At the HISS level, an O vacancy near the interface of amorphous SiO2 on amorphous InGaZnO4 (1.6 Å into the amorphous SiO2 from interface 1, at a site bonded to 2 Si + 1 Zn) (remark: one site in one model; a metastable level in HSE06; a nearby site is lower; a lower state of another sort isn't counted; the same calculation in HSE06 missed its lab check) shows a (+1/0) charge transition level above the VBM of amorphous InGaZnO4 of 1.82 eV.